First-principles data

crystal & symmetry & theory & Y–neighbour distance averaged over the 2 closest atoms [Å] \\
\hline
Y$_2$Fe$_2$CSi$_2$ & #12 & r²SCAN & 2.564 \\